DFT results

Crystal	System	Theory	Remark	Result
O at the coincidence interface of Cu(111) with β-Si3N4(0001)	one solute atom per 0.50 nm², matched at 9:1 surface cells, rotated by 0°, Si3N4 strained by -0.3% and -0.3%	DFT-r2SCAN	not checked against measurements; an idealized interface, with no sites tried inside the Si3N4; the conductor would break within itself first; the fracture surfaces are metastable	free-surface segregation energy from an interstitial site in bulk Cu (negative if bound), solute on the Cu fracture surface -2.56 eV
B at the Σ11 (113)[1-10] symmetric tilt grain boundary in fcc Cu	one solute atom per 0.85 nm²	DFT-r2SCAN	not checked against measurements	surface segregation energy from an interstitial site in bulk Cu, solute at its most stable site on either fracture surface (negative if bound) -0.88 eV